Computed values

Calculations on Ca3AgAu4 (P4/mmm, No. 123) with DFT (r2SCAN) yield a volume-specific absorption cross-section σ_abs/V of a small sphere in H₂O (400–700 nm) of 32 μm²/μm³ and a volume-specific absorption cross-section σ_abs/V of a small sphere in H₂O (700–1350 nm) of 6.7 μm²/μm³.

Calculations on K3Sr2UTe6 (C2/m, No. 12) with r²SCAN+rVV10 yield a net magnetic moment μ of 0.00 μ_B/atom.

Calculations on SrIrF6 (P-1, No. 2) with hybrid DFT (HSE06) yield a size of the largest magnetic moment inside any iridium atomic sphere of 0.54 μB.

With r²SCAN+U, we obtain for Ca2ZnFeSi4O12 (C2, No. 5) an O 2p orbital occupancy per atom of 5.2 and a centre of gravity of the occupied O 2p states with respect to the top of the valence band of -5.00 eV.

Calculations on Co5Ir3 (C2/c, No. 15) with DFT (r2SCAN) yield a DOS(E_F) of 0.90 per eV per atom.

Calculations on NpCl5 (I4/m, No. 87) with r²SCAN+rVV10 shifted to the HSE06 gap yield a n_∞ of 1.96, an optical dielectric constant of 3.84, a 589 nm refractive index of 2.05, a birefringence in the long-wavelength limit of 0.203, a double refraction for 589 nm light of 0.248 and an Abbe coefficient of 13.

With DFT (r2SCAN), we obtain for PdCrTeO6 (P42nm, No. 102) a net magnetic moment μ of 0.08 μ_B/atom.

With DFT (r2SCAN), we obtain for Y3Cu2Ag (P4/mmm) a bulk resistivity times mean free path along the axis where the product is largest of 14.8 ×10⁻¹⁶ Ω m².

Calculations on Ti2Cu3 (I4/mmm, No. 139) with DFT (r2SCAN) yield a fractional change in magnetic moment per fractional change in volume of 1.15 and a hydrostatic bulk modulus of 147 GPa.

With DFT (r2SCAN), we obtain for Ca4Rh3C5 (C2/m, No. 12) an avg. Im ε_inter for λ from 800 to 2500 nm of 14.

Calculations on recoil-free γ-ray resonance absorption by tin-119 in Ni12ZnSn3 (P4/mmm, No. 123) with DFT (r2SCAN) yield an average isomer shift relative to CaSnO3 or SnO2 of 1.39 mm/s.

With DFT (r2SCAN), we obtain for KAu4Sn6 (Fddd, No. 70) a hyperbolic window width of 0.00 eV and an avg. Im ε_inter for λ from 800 to 2500 nm of 47.

With DFT (r2SCAN), we obtain for Mg3RuIr2Sn3 (P-62m, No. 189) a mean Mg Bader volume of 5.7 Å³, a mean Ru Bader volume of 22.0 Å³, a mean Ir Bader volume of 28.8 Å³ and a mean Sn Bader volume of 21.2 Å³.

With DFT (r2SCAN), we obtain for La4PNS2 (P2/m, No. 10) a reflectivity (450 nm) of 25 %, a reflectivity (550 nm) of 16 %, a reflectivity (633 nm) of 7 % and a reflectivity (650 nm) of 6 %.

Calculations on Cu3Si (Cmmm) with DFT (r2SCAN) yield an unscreened free-carrier plasma energy ħω_p of 7.85 eV, an unscreened plasma energy (minimum over polarisation directions) of 7.36 eV, a position of the lowest plasmon resonance of 16.91 eV, a −ε′/ε″ (633 nm) of 0.67, a percentage of solar radiation absorbed by an opaque slab of 27 % and a visible light transmission (VLT) through a 10 nm film of 22 %.

Calculations on Ti5As3N (P63/mcm, No. 193) with DFT (r2SCAN) yield an unsigned quadrupole coupling constant (QCC) of N of 0.376 MHz and a highest N NQR frequency of 0.282 MHz.